First-principles data

[r²SCAN+rVV10] barium indium telluride (Ba4InTe5) (space group I4): EFG tensor eigenvalue Vzz for Ba = 2.10 ×10²¹ V/m², barium electric field gradient (EFG) asymmetry parameter = 0.68, Ba NQCC (absolute value) = 12.0 MHz, highest nuclear quadrupole resonance frequency of barium = 6.44 MHz, EFG tensor eigenvalue Vzz for In = -5.37 ×10²¹ V/m², indium electric field gradient (EFG) asymmetry parameter = 0.00
[r²SCAN] K2Cr2VS6 (space group C2/m): ΔEf = -1.21 eV atom⁻¹
[r²SCAN+rVV10] Tl2AgGeBr5 (space group Cmc21): ΔEf = -0.70 eV atom⁻¹
[r²SCAN] bismuth vanadium oxide (Bi3VO7) (space group P-1): B/G = 1.35, longitudinal acoustic velocity = 3.06 km/s, sound velocity vT (shear mode) = 1.87 km/s, average sound velocity = 2.07 km/s, θD = 246 K, κ_min = 0.61 W/m-K